crystal & space group & case & method & remark & result \\
\hline
(110) surface of germanium with one H atop every top-layer Ge atom & - & etch step (*Ge)(*GeH)2Ge• + HF(g) → (*Ge)(*GeH)2GeF + H(g) (the dangling bond taking F from HF), 1.36 nm² cell & rev-vdW-DF2//r2SCAN+rVV10 & not checked against measurements & reaction energy (from the separated reactants to the separated products) 1.25 eV \\
cubic Mo & Im-3m & decohesion at a (100) layer of interstitial fluorine atoms, 2.52 F per nm² or 1 per 4 primitive cells of the plane, neutral cell, cut between atomic planes 1.58 Å apart & DFT (r2SCAN) & r2SCAN probably overstates the clean faces' magnetism & rigid separation energy (rigidly separated, far apart) 5.333 J/m² \\
cubic Cu & Fm-3m & random substitution of copper by molybdenum, 2.9 per 100 lattice sites, begun with parallel moments & DFT (PBEsol) & relaxed without spin & root-mean-square displacement of the atoms from their lattice sites 0.04 Å; largest principal strain against the perfect crystal at equal volume (in any cell, uncertain by up to 2 points) 1.0 % \\
amorphous indium zinc oxide with an atomic In:Zn ratio of 1:2 & - & O atom (bonded to 4 Zn; 2.61 Å from the defect) at an O vacancy holding two H (charge +2; as one H on metal and a hydroxyl; the missing O was bonded to 1 In and 3 Zn; nearest metals Zn at 1.9 Å, Zn at 2.0 Å, In at 2.2 Å, Zn at 2.2 Å and Zn at 2.8 Å) & LAK on r2SCAN geometries & such values missed their lab check; a learned potential made the glass & quadrupole coupling C_Q of ¹⁷O -2.43 MHz \\
amorphous indium gallium oxide with an atomic In:Ga ratio of 1:1 & - & In atom (bonded to 6 O at 2.00 to 2.31 Å), defect-free, quenched sample 8 & r2SCAN with semicore states & such values missed their lab check, which had only other elements; a learned potential made the glass & quadrupole coupling C_Q of ¹¹⁵In -314 MHz \\
gaseous NiI2 & - & name: nickel diiodide & r2SCAN-D4//ωB97X-D3(BJ) & not checked against measurements; this method's vertical and adiabatic electronic energies are in an impossible order, so at least one is poor & vertical ionization energy 9.12 eV \\
NbF5(ads) → NbF4(ads) + F(ads) on NbSi2(10-12) (Si termination, Cl precoverage 7.8 nm⁻²) & - & 1.53 nm² cell & harmonic transition-state theory on rev-vdW-DF2 & this method missed its lab check on clean surfaces' barriers; the surface itself rearranges; the layer rearranges into a lower form than its reference; the layer has a lower arrangement that the search missed; counts from the reactant's rearranged layer; may be too fast, as any rise to the separated fragments isn't counted & log10 of the forward rate constant in s⁻¹ (200 °C) 6.2; log10 of the forward rate constant in s⁻¹ (300 °C) 7.1; log10 of the forward rate constant in s⁻¹ (400 °C) 7.7 \\
bixbyite In2O3 & Ia-3 & N on O's site next to a vacancy of In, on the In site with 6 O neighbours at a mean 2.19 Å, net spin 0 μB at charge +2 and 1 μB at charge +1 & DD-r2SCAN & it has rearranged away from the named sites; one charge is never the lowest (negative U); such values missed their lab check & vertical photoionization energy (electron release from charge +1) 2.42 eV \\